Computed values

R-3m NiBr2(0001) on Cmc21 Rb2S3(110) by r2SCAN+rVV10 with HSE06 band edges => valence band step from Rb2S3 to NiBr2 -1.71 eV, conduction band step from Rb2S3 to NiBr2 -0.825 eV
rhombohedral RbLaSe2(11-20)/hexagonal MoTe2(0001) stack by r2SCAN+rVV10 with HSE06 band edges => valence band step from MoTe2 to RbLaSe2 -0.135 eV, conduction band step from MoTe2 to RbLaSe2 1.53 eV